{"compound": "ZnGaSi2P4", "space_group": "R-3m", "method": "r²SCAN+rVV10", "calculated band gap Eg [eV]": 0.0}
{"compound": "Bi₂InCdBa(101̄4) surface", "space_group": "R3̄m, #166", "method": "DFT-r2SCAN", "WF [eV]": 3.5}
{"compound": "L10 CuNi", "method": "r²SCAN+DMFT at 600 K with a fixed double counting", "share of the density of states projected onto magnetic ions at the poorer gap edge in dynamical mean-field theory (0 if there is no gap or a wide band sets it) [%]": 0.00}
{"compound": "NbO2F", "space_group": "P4mm", "method": "DFT-r2SCAN", "ε∞ (r2SCAN)": 3.29}
{"compound": "In₄Fe₃MnO₁₂", "space_group": "C2/c, #15", "method": "r²SCAN+U+rVV10", "magnetic moment [μ_B/atom]": 0.0}
{"compound": "GaScO₂", "space_group": "P1̄, #2", "method": "DFT-r2SCAN", "formation energy from the elements [eV/atom]": -2.7}
{"compound": "SnFe₄Se₃S₂", "space_group": "Cmcm, #63", "method": "r²SCAN+rVV10", "magnetic moment [μ_B/atom]": 0.0}
{"compound": "Pt₂TeSe₄", "space_group": "P2₁/m, #11", "method": "r²SCAN+rVV10", "magnetic moment [μ_B/atom]": 0.0}